Simulation summary

| crystal | system | functional | remark | infrared intensity (per cell, field normal to the surface) [km/mol] |
|---|---|---|---|---|
| α-cristobalite SiO₂(101) with a single-silanol density of 4.9 nm⁻² | band of the O-H stretch of OH bonded to Si (2 modes per cell) at the reacting site before the step O-H* + Ru(EtCp)(dmpd) → O-Ru(EtCp)* + Hdmpd (dmpd = 2,4-dimethylpentadienyl), in-plane cell area of 1.6 nm² | PBEsol | not checked against measurements | 3.4 |
| otherwise H-passivated Si(001)-(2×1) surface | band of the symmetric Si-H stretch of SiH2 bonded to Cl and Sn (one mode per cell) at the reacting site after the step SiH2Cl2(g) → SiH2Cl* + Cl* (at the two atoms of one dimer (bare Si and bare Sn)), in-plane cell area of 2.4 nm² | PBEsol | not checked against measurements; the product may have lower forms | 8.3 |